First-principles data

## Co₂Pt₃Ni₂ (R3m)
EAM (force field) results
compression modulus: 201 GPa

## Cs₃RbOBr₂ (Immm)
PBEsol results
compression modulus: 13 GPa